the gas-phase dissociation MnBr3 → MnBr2 + Br; ωB97M-V//ωB97X-D3(BJ) (remark: not checked against measurements); bond dissociation energy at 0 K 0.99 eV
the gas-phase dissociation GeH2(CO) → GeH(CO) + H; PBE0-D3(BJ)//ωB97X-D3(BJ) (remark: not checked against measurements); bond dissociation energy at 0 K 2.59 eV
gas-phase dissociation Si(NMe2)3 → Si(NMe2)2 + NMe2; ωB97M-V//ωB97X-D3(BJ) (remark: not checked against measurements); bond dissociation energy at 0 K 1.88 eV
removal of one chlorine atom from an isolated RuH2Cl molecule to leave RuH2; PBE0-D3(BJ)//ωB97X-D3(BJ) (remark: not checked against measurements; a species has a lower, rearranged form); bond dissociation energy at 0 K 3.38 eV
removal of one chlorine atom from an isolated MoHCl4 molecule to leave MoHCl3; ωB97M-V//ωB97X-D3(BJ) (remark: not checked against measurements); bond dissociation energy at 0 K 2.18 eV
gas-phase dissociation GeMe(NH2) → Ge(NH2) + CH3; r2SCAN-D4//ωB97X-D3(BJ) (remark: not checked against measurements); bond dissociation energy at 0 K 2.54 eV
loss of CO from FeI2(CO)2 to give FeI2(CO) in the gas phase; PBE0-D3(BJ)//ωB97X-D3(BJ) (remark: not checked against measurements; a ground state's spin is unsure); bond dissociation energy at 0 K 0.69 eV
gas-phase dissociation SiBr(OMe) → SiBr + OCH3; B2GP-PLYP-D3(BJ)//ωB97X-D3(BJ) (remark: not checked against measurements); bond dissociation energy at 0 K 4.75 eV
removal of one chlorine atom from an isolated SiCl3(OSiH3) molecule to leave SiCl2(OSiH3); CCSD(T)//ωB97X-D3(BJ) (remark: not checked against measurements); bond dissociation energy at 0 K 4.83 eV
gas-phase dissociation NEt2 → CH3CHNCH2CH3 + H, parent molecule: diethylaminyl radical; B2GP-PLYP-D3(BJ)//ωB97X-D3(BJ) (remark: not checked against measurements); bond dissociation energy at 0 K 1.19 eV
gas-phase dissociation GaMe3(OH2) → GaMe2(OH2) + CH3; r2SCAN-D4//ωB97X-D3(BJ) (remark: not checked against measurements); bond dissociation energy at 0 K 3.06 eV
gas-phase dissociation Ir(chd) → Ir + chd, chd: 1,3-cyclohexadiene; r2SCAN-D4//ωB97X-D3(BJ) (remark: not checked against measurements; includes a large, rough spin-orbit shift); bond dissociation energy at 0 K 2.65 eV
removal of one iodine atom from an isolated SnOI2 molecule to leave SnOI; CCSD(T)//ωB97X-D3(BJ) (remark: not checked against measurements); bond dissociation energy at 0 K 1.92 eV
gas-phase dissociation HfF4(NCMe) → HfF4 + MeCN, NCMe: acetonitrile; ωB97M-V//ωB97X-D3(BJ) (remark: not checked against measurements); bond dissociation energy at 0 K 0.82 eV
loss of CO from Mo(CO)5(OH2) to give Mo(CO)4(OH2) in the gas phase; PBE0-D3(BJ)//ωB97X-D3(BJ) (remark: not checked against measurements); bond dissociation energy at 0 K 1.53 eV
the gas-phase dissociation FeCpCl(CO) → FeCl(CO) + Cp; ωB97M-V//ωB97X-D3(BJ) (remark: not checked against measurements; a ground state's spin is unsure); bond dissociation energy at 0 K 2.58 eV
gas-phase dissociation HfCl3(OSiMe3) → HfCl3 + OSiMe3; B2GP-PLYP-D3(BJ)//ωB97X-D3(BJ) (remark: not checked against measurements); bond dissociation energy at 0 K 6.36 eV
gas-phase dissociation AuMe(CNMe) → AuMe + CNMe, CNMe: methyl isocyanide; r2SCAN-D4//ωB97X-D3(BJ) (remark: not checked against measurements); bond dissociation energy at 0 K 1.99 eV
removal of one bromine atom from an isolated NHBr2 molecule to leave NHBr; ωB97M-V//ωB97X-D3(BJ) (remark: not checked against measurements); bond dissociation energy at 0 K 1.58 eV
removal of one fluorine atom from an isolated MoSF4 molecule to leave MoSF3; PBE0-D3(BJ)//ωB97X-D3(BJ) (remark: not checked against measurements); bond dissociation energy at 0 K 4.30 eV
gas-phase dissociation CF2=C=CF2 → C3F3 + F, parent molecule: tetrafluoroallene; PBE0-D3(BJ)//ωB97X-D3(BJ) (remark: not checked against measurements); bond dissociation energy at 0 K 4.98 eV
gas-phase dissociation SiCl2(NHtBu) → SiCl2 + NHtBu; r2SCAN-D4//ωB97X-D3(BJ) (remark: not checked against measurements); bond dissociation energy at 0 K 2.64 eV
the gas-phase dissociation MoCl2(OH) → MoCl2 + OH; ωB97M-V//ωB97X-D3(BJ) (remark: not checked against measurements); bond dissociation energy at 0 K 4.25 eV
the gas-phase dissociation BH(OH)2 → BH(OH) + OH; CCSD(T)//ωB97X-D3(BJ) (remark: not checked against measurements); bond dissociation energy at 0 K 6.36 eV